Calculations on a near-interface O vacancy in HfO2/SiO2/strained Si0.75Ge0.25(001) (in-plane lattice constant of Si) (0.3 Å into the Si0.75Ge0.25 from interface 1, the upper (001) face of Si0.75Ge0.25 against SiO2, total charge 0, reaction: Si-Si + HF → Si-F + H-Si) with r²SCAN+rVV10 + transition-state theory with a kT/h prefactor (remark: one path at one site in one model; not checked against measurements) yield a log₁₀ of the forward reaction rate (s⁻¹) including zero-point energy at 125 °C of 0.1, a log₁₀ of the forward reaction rate (s⁻¹) including zero-point energy at 400 °C of 5.5, a common logarithm of the zero-point-corrected back-reaction rate in s⁻¹ at 125 °C of -7.3 and a common logarithm of the zero-point-corrected back-reaction rate in s⁻¹ at 400 °C of 1.2.
With r2SCAN meta-GGA, we obtain for N_i-H_i in monoclinic HfO2 (in its lowest form at each charge) (remark: the pair may not be bound; the supercell may bias an open shell's anisotropy; not checked against measurements) a dE_f/dε_∥ ((001) biaxial strain, tension positive, charge state +3, EF = E_VBM) of -112 meV/% and a formation energy strain slope, uniaxial tension ∥ [100], q = +3, EF − E_VBM = 0 of 19 meV/%.
With r²SCAN+rVV10, we obtain for HfCp2Me2 adsorbed on bare Co(0001) (coverage 1.19 per nm², intact) a shortest C_ads–Co_surf bond distance of 2.21 Å, a largest Hf-C bond length change upon adsorption of 0.145 Å and a largest C-H bond length change upon adsorption of 0.034 Å.
Calculations on Al(C2H5)3Cl adsorbed on Al-terminated RuAl(100) with r²SCAN+rVV10//rev-vdW-DF2 (remark: the same calculation in rev-vdW-DF2 missed its lab check; a pose with a barely broken bond is lower; some starts fell apart, so it may be short-lived) yield an E_f (vs. Al(s), CH4(g), HCl(g), H2(g)) of 1.46 eV.
Calculations on Nb at the Σ3 (111)[1-10] symmetric tilt grain boundary in bcc Mo (substituting on the most open Mo site, one solute atom per 0.69 nm²) with r2SCAN meta-GGA (remark: this method missed its lab check) yield a solute segregation energy, referenced to a substitutional site in bulk Mo (negative values favour segregation) of -0.06 eV.
Calculations on the initial uptake of MoCl5 after the inhibitor 3-hexyne (100 Pa; a full layer wherever it stays) on pristine Ru(0001) compared to a-SiO2 with a surface OH density of 4.1 per nm² (precursor at 10 Pa) with transition-state theory on rev-vdW-DF2//r²SCAN+rVV10 (no better than guessing on published processes) (remark: this method missed its lab check on sticking probabilities; first steps on ideal surfaces, not a film's selectivity; one patch of a glass that a learned potential made; the limits are for a further step that takes 1 s or no time; the slab has a lower form; this approach missed its lab check on selectivity; uptake on Ru(0001) is rough; uptake on SiO2 may be too low) yield a minimum log10 ratio of the uptake rate on Ru(0001) to that on SiO2 at 250 °C of -3.8, a minimum log10 ratio of the uptake rate on Ru(0001) to that on SiO2 at 400 °C of -6.0, a minimum log10 ratio of the uptake rate on Ru(0001) to that on SiO2 at 550 °C of -7.4, an upper limit of log10(R_Ru(0001)/R_SiO2) for uptake at 250 °C of 0.5, an upper limit of log10(R_Ru(0001)/R_SiO2) for uptake at 400 °C of 0.2 and an upper limit of log10(R_Ru(0001)/R_SiO2) for uptake at 550 °C of -0.1.
With r²SCAN + Landauer transport, we obtain for asymmetric CSL boundary of fcc Rh with an C interstitial, Σ75, 52.2°, (3 -4 0)/(2 -11 10) (site ranked 2 of 141 from the most stable by a learned potential, 0.92 solute atoms per nm²) (remark: this method missed its lab check on pure metals' clean boundaries) a ΔγGB (specific resistance change from the clean GB) of 0.019 fΩ m², an area-specific resistance of 0.433 fΩ m², a mean electron reflectivity seen from the (3 -4 0) grain of 50.4 %, a mean electron reflectivity seen from the (2 -11 10) grain of 49.9 % and a ballistic Landauer conductance per unit area of 1.160 ×10¹⁵ S/m².
With r2SCAN meta-GGA, we obtain for a Ga atom (bonded to 5 O; 3.38 Å from the defect) at interstitial H (charge -1; as H on metal; nearest metals Ga at 1.7 Å, In at 2.0 Å, In at 2.7 Å, Ga at 3.1 Å and Ga at 3.1 Å) in amorphous InGaZnO4 generated with a cooling rate of 270 K/ps (remark: not checked against measurements; a learned potential made the glass; usually not the lowest form at this charge; without the cell's charged background, about 0.2 eV higher per unit of positive charge; with the core hole its sign may differ) a Ga 1s binding energy shift without final-state effects, relative to the Ga average in the defect-free film of 0.01 eV and an initial-state ΔBE(Ga 1s) vs. the same atom without the defect of -0.06 eV.
With DFT (PBEsol), we obtain for a 2-atom Ta cluster on bare WC(0001), ending in W (lowest form found, unreacted with the surface) (remark: the same calculation in r2SCAN+rVV10 missed its lab check) a cluster binding energy per atom vs. separated adatoms on the surface (positive = bound) of 0.38 eV, an adatom detachment energy (one atom, final state an isolated adatom) of 0.75 eV, a formation energy per atom relative to the bulk metal of 1.40 eV and a binding energy per atom relative to free atoms (positive = bound) of 7.54 eV.
Calculations on Mg substituting for Al at the Σ5 (210)[001] symmetric tilt grain boundary in L1_2-Al3Sc (substituting for Al 2.9 Å from the boundary plane, one solute atom per 1.12 nm²) with r2SCAN meta-GGA (remark: not checked against measurements) yield an E_seg vs. substitutional solute in bulk Al3Sc (E_seg < 0: segregation favored) of -0.19 eV.
Calculations on V_Ga-O_N in wurtzite GaN (charge +1, spin 3/2, about Cs symmetry, nucleus: Ga with 4 N at 1.93 to 1.94 Å, 1.93 Å from the atom with the most spin, mean of 2 alike, the higher in isotropic coupling's size of 2 such) with HSE06 hybrid DFT (remark: a state with opposed spins is lower; the ground state is unsure; the isotropic part lacks core polarization) yield a principal value of A(⁶⁹Ga) closest to zero of -35.0 MHz, a ⁶⁹Ga principal hyperfine coupling constant (second largest in magnitude) of -35.2 MHz and a gallium-69 hyperfine parameter along the principal axis of strongest coupling of -36.2 MHz.
Calculations on ZnMe2 adsorbed on bare wurtzite ZnO(10-10) (coverage 0.75 per nm², intact) with HSE06-D3//r²SCAN+rVV10 (remark: not checked against measurements; at best metastable, as a reacted form is lower in r2SCAN+rVV10) yield an energy of adsorption, negative when adsorption is favorable of -1.41 eV.
With HSE06 on r²SCAN geometries, we obtain for an O atom (bonded to 4 In; 3.70 Å from the defect) at interstitial H (charge +1; as a hydroxyl; nearest metals In at 2.6 Å, In at 2.6 Å, In at 2.9 Å, In at 3.0 Å and In at 3.2 Å) in amorphous form of In2O3 (remark: such values missed their lab check; a learned potential made the glass) a ¹⁷O quadrupolar coupling constant C_Q of 2.78 MHz.
With r2SCAN meta-GGA, we obtain for an O atom (neighbours Zn at 1.97 Å (which has 4 O), Zn at 2.04 Å (4 O), Zn at 2.11 Å (4 O), In at 2.11 Å (5 O)) in amorphous In-Zn oxide (In:Zn = 1:5) (defect-free, quenched sample 2) (remark: not checked against measurements; a learned potential made the glass) an O 1s binding energy shift without final-state effects, relative to the O average in the defect-free film of 0.58 eV.
Calculations on the asymmetric 27.8° grain boundary (2 -8 7)/(-10 4 1) (Σ13) in L12 Al3Li with DFT (PBEsol) (remark: not checked against measurements; sensitive to the k-points) yield a grain boundary energy of 0.55 J/m2.
Calculations on SiCl on Si-terminated RhSi(011) in the MnP structure, indexed with b < a < c with RPBE//rev-vdW-DF2 (remark: the same calculation in rev-vdW-DF2 missed its lab check) yield a formation energy (gas-phase references: SiH4, HCl, H2) of -1.18 eV.
With CCSD(T)//ωB97X-D3(BJ), we obtain for the gas-phase dissociative electron attachment e⁻ + CF3 → CF2 + F⁻ (remark: not checked against measurements) a minimum energy thermochemically required for the reaction at 0 K of 0.20 eV.
Calculations on SrRu2P2 in I4/mmm (r2SCAN structure) with r²SCAN + spin-orbit coupling + Boltzmann transport with a constant mean free path (remark: the same calculation in r2SCAN missed its lab check) yield an ordinary low-field Hall coefficient RH for B ∥ a at 295 K (negative for electrons) of 4.34 ×10⁻¹⁰ m³/C, an ordinary part of the weak-field Hall coefficient at 295 K for H//c (RH < 0 if electron-like) of -3.33 ×10⁻¹⁰ m³/C and an orientationally averaged weak-field ordinary Hall coefficient at 295 K of 1.78 ×10⁻¹⁰ m³/C.
Calculations on a neutral F atom interacting with a neutral Co atom in vacuum (lowest electronic state found, positive if the Co end is positive) with scalar-relativistic r²SCAN yield a μ(R = 0.4 Å) of -0.32 D, a μ(R = 0.45 Å) of -0.96 D, a μ(R = 0.5 Å) of -1.52 D, a μ(R = 0.6 Å) of -2.47 D, a μ(R = 0.7 Å) of -3.11 D and a μ(R = 0.8 Å) of -3.26 D.
Calculations on the gas-phase reaction SiCl4(PMe3) → SiCl4 + PMe3 with PBE0-D3(BJ) (remark: not checked against measurements) yield a BDE at 298 K of 31.8 kJ/mol and a reaction entropy at 298 K and 1 bar of 161 J/(mol K).
Calculations on the etch step (*N)2(*NH)Si(NH2) + HF(g) + NH3(g) → (*N)(*NH)SiF(NH2) + *NH + NH3(g) (HF breaking the Si-N back bond (to *N), with NH3 as the proton's relay) on β-Si3N4 (0001) slab with 6.0 surface NH2 and 6.0 surface NH per square nanometer (1.50 nm² cell) with ωB97M-V//r²SCAN+rVV10 (remark: r2SCAN+rVV10 missed its lab check on barriers) yield an intrinsic barrier from the adsorbed state of 1.68 eV and a transition-state energy relative to the separated reactants of 0.61 eV.
Calculations on an O atom (bonded to 4 Hf at 2.12 to 2.40 Å; 4.1 Å into the monoclinic HfO2(010) from the electrode's outer plane) in a stack of monoclinic HfO2(010) between Mo(110) electrodes with r²SCAN ΔSCF (remark: atoms' shifts narrowly missed their lab check; one small model of the interface; the oxide's binding energies are probably too high) yield an O 1s BE (vs. EF, calibrated to one measured line) of 531.06 eV.
With LAK on r²SCAN geometries, we obtain for an In atom (neighbours O at 2.04, 2.06 and 2.12 Å; H at 2.29 Å; nearest metal In at 3.23 Å; 2.07 Å from the defect) with the most spin in its sphere at an O vacancy holding one H (charge 0; as H on metal; the missing O was bonded to 4 In; nearest metals In at 2.1 Å, In at 2.1 Å, In at 2.6 Å, In at 2.6 Å and In at 2.9 Å) in In-Ga-Zn oxide (amorphous, 3:1:1 metal atomic ratio) (remark: not checked against measurements; a learned potential made the glass; it may ionize in a larger cell; the isotropic part lacks core polarization; this form is never the stable one in HSE06) an A_iso(¹¹⁵In) of 4629 MHz, a principal ¹¹⁵In hyperfine coupling constant of least magnitude of 4525 MHz, a ¹¹⁵In A-tensor principal value (middle by absolute value) of 4528 MHz and a principal value of A(¹¹⁵In) with the largest magnitude of 4834 MHz.
With r2SCAN meta-GGA, we obtain for O on N's site in a stack of monoclinic HfO2(010) between TiN(001) electrodes with 7.5 more O per nm² (4.4 Å inside the electrode from interface 1, at a site bonded to 6 Ti, 9.4×10¹³ per cm²) (remark: one site in one model; not checked against measurements) an E_f at the electrode's EF (O2 and N2 molecule references) of -2.11 eV.
Calculations on Heusler MgNi2Sn with r²SCAN + Boltzmann transport with electron-phonon scattering (remark: this method missed its lab check) yield a phonon-limited electrical resistivity at 295 K of 8.48 μΩ-cm and a carrier mean free path of the electrons at 295 K, as the ρλ product over the electron-phonon resistivity of 9.68 nm.
Calculations on vacant O site in amorphous In–Ga–Zn oxide (In:Ga:Zn = 2:1:3) (162-atom sample no. 2) with r2SCAN meta-GGA (remark: a learned potential made the glass; not checked against measurements; corrected for the glass's own relaxation) yield a long-range diffusion barrier relative to the most stable site, q = +2 of 0.85 eV.
Calculations on the reaction Y* + F* + H2(g) → YH* + HF(g) at a top Y atom (originally bonded to 8 F) on YF3 surface with (010) orientation (1.66 nm² cell) with r²SCAN+rVV10 (remark: not checked against measurements) yield a reaction energy of the ligand's uptake of 2.50 eV.
Calculations on gaseous c-C4H2F6 (name: 1,1,2,2,3,3-hexafluorocyclobutane) with r²SCAN-D4//ωB97X-D3(BJ) (remark: this method's mean absolute error is over its lab check's limit) yield an IP_vert of 11.17 eV.
Calculations on the reaction Br* + H* → HBr(g) (recombinative desorption) at the two atoms of one dimer (Si-Br and Si-H) on otherwise chlorine-covered, 2×1-reconstructed (001) surface of silicon (2.36 nm² cell) with r²SCAN+rVV10 (remark: the saddle may be that of another motion) yield a zero-point correction to the activation barrier of -0.05 eV.
Calculations on gaseous MoO2F2 (name: difluorodioxomolybdenum) with PBE0-D3(BJ)//ωB97X-D3(BJ) (remark: not checked against measurements) yield an IP_vert of 12.32 eV, an adiabatic ionization energy (AIE) of 11.97 eV, a vertical electron affinity (VEA) of 1.09 eV, an EA (adiabatic) of 2.04 eV and a VDE of the anion of 2.85 eV.
Calculations on an O atom (bonded to 1 In and 3 Zn; 3.67 Å from the defect) at an O vacancy (charge +2; the missing O was bonded to 3 In; nearest metals In at 2.3 Å, In at 2.6 Å, In at 2.6 Å, Zn at 2.9 Å and In at 2.9 Å) in amorphous In-Ga-Zn oxide (In:Ga:Zn = 5:1:3) with r2SCAN meta-GGA (remark: not checked against measurements; a learned potential made the glass; without the cell's charged background, about 0.2 eV higher per unit of positive charge; with the core hole its sign may differ) yield an O 1s binding energy shift without final-state effects, relative to the O average in the defect-free film of 0.07 eV and an initial-state ΔBE(O 1s) vs. the same atom without the defect of 0.34 eV.
With DFT (PBEsol), we obtain for tetragonal (P42/nmc) ZrO2 with La on 6.25% of the cation sites, Ti on 3.12% of the cation sites and compensating vacancies on 1.56% of the O sites (stress-free, one quasi-random Zr29La2TiO63 cell) (remark: the same calculation in r2SCAN+rVV10 missed its lab check) a ⟨ε^S⟩, static relative permittivity of 44.6, a lowest eigenvalue of the clamped static dielectric tensor of 24.8, a median principal value of the static relative permittivity tensor, constant strain of 48.7 and an ε_max^S (static, largest principal value) of 60.4.